DFT results

An O atom (bonded to 3 In and 1 Zn; 2.91 Å from the defect) at an O vacancy (charge 0; the missing O was bonded to 2 In and 2 Zn; nearest metals Zn at 2.1 Å, In at 2.3 Å, Zn at 2.3 Å, In at 2.5 Å and Zn at 2.9 Å) in amorphous InGaZnO_x (In/Ga/Zn molar ratio 5/1/6) was studied in DFT (r2SCAN) (remark: such values missed their lab check; a learned potential made the glass; it may ionize in a larger cell), where its ¹⁷O quadrupole coupling C_Q (eQV_zz/h) equals -2.09 MHz and its EFG asymmetry parameter η equals 0.84.
Within LAK on r2SCAN geometries, an O atom (bonded to 3 In and 1 Zn; 3.37 Å from the defect) at an O vacancy (charge 0; the missing O was bonded to 4 In; nearest metals In at 1.9 Å, In at 2.1 Å, In at 2.2 Å, In at 2.4 Å and Zn at 3.5 Å) in amorphous In-Zn oxide (In:Zn = 1:1) (remark: such values missed their lab check; a learned potential made the glass; it may ionize in a larger cell) is found to have a ¹⁷O quadrupole coupling C_Q (eQV_zz/h) of -2.85 MHz.